crystal; space group; case; method; result
monoclinic ordered SrTe₀.₇₅Se₀.₂₅(121); P2/c, No. 13; Sr₄Te₃Se-terminated, with Sr₄Te₃Se beneath, from the bulk band edges; HSE06; ionization energy 4.85 eV
monoclinic rubidium tetrabromoaurate (RbAuBr₄); P2₁/c, No. 14; v_Au center; HSE06; "charge-state transition level (+/0) referenced to the VBM 1.68 eV; charge-state transition level (+/0) under the CBM 0.76 eV; charge-state transition level (0/-) referenced to the VBM 1.78 eV; charge-state transition level (0/-) under the CBM 0.66 eV"
Cu2AlBSe4; I-4; interstitial H; r2SCAN with HSE06 band edges; "E_ZPL (electron capture, initial charge +1) 1.86 eV; reorganisation energy λ for electron capture by a centre of charge +1 1.66 eV"
β1-ZnNi(100); P4/mmm, No. 123; terminated by a half layer of Ni, with Zn beneath; r2SCAN; surface energy γ 2.03 J/m^2